gaseous WOBr4 | PBE0-D3(BJ) | W-Br distance (centre to ligand) 2.44 Å | W-O distance (centre to ligand) 1.661 Å | intrinsic atomic orbital charge on the central W 1.39 e | Bader charge on the central W 2.41 e